First-principles data

We ran MACE-MPA-0 (machine-learned potential) on Zr4AsO2S [P-6m2, no. 187] and found that its bulk modulus B0 is 163 GPa.
We ran PET-MAD-S 1.6 (machine-learned potential) on VNbCSn [P-6m2, no. 187] and found that its bulk modulus B0 is 137 GPa.
When In7SnPb [P312] is calculated with HSE, the bulk modulus B0 is 42 GPa.
We ran GGA-PBEsol on Cs2LiIrBr6 [P-3m1] and found that its bulk modulus B0 is 11 GPa.